Simulation summary

formula & space group & functional & DOS within ~0.2 eV of E$_F$ [states/eV per atom] \\
\hline
Sr2TiNbO6 & P4/mmm & r2SCAN+rVV10 & 0.197 \\